DFT results

Within B3LYP-D4/C-PCM, the reaction intermediate for Ge–O bond cleavage by F⁻ in GeH2(SiH3)-OH (SiGe cluster model) in aqueous solution (3 further explicit waters, etchant at 1 mol/L, associative path; at this point: adduct) is found to have a Ge–O distance to the leaving group of 1.947 angstrom, a Ge–F bond distance (new bond) of 2.206 angstrom and a bond angle between the newly attached and departing groups of 175 deg.